First-principles data

PBE predicts that the (0001) surface of D019 Mg3Sn (7.8 Å thick) has a work function of 3.29 eV.